Simulation summary

cubic Ba4CaSb3O12 in Im-3m | r2SCAN | intraband plasma frequency 2.10 eV | rms band velocity at the Fermi level 5.03 ×10⁵ m/s | product of resistivity and mean free path 56.3 ×10⁻¹⁶ Ω m²
monoclinic In5Ga4Bi2 in C2/m | r2SCAN | intraband plasma frequency 4.77 eV | rms band velocity at the Fermi level 8.22 ×10⁵ m/s | product of resistivity and mean free path 18.8 ×10⁻¹⁶ Ω m² | lowest free-carrier plasma energy 4.07 eV | ωp,max 5.13 eV | product of resistivity and electron mean free path along the most favourable axis 16.5 ×10⁻¹⁶ Ω m²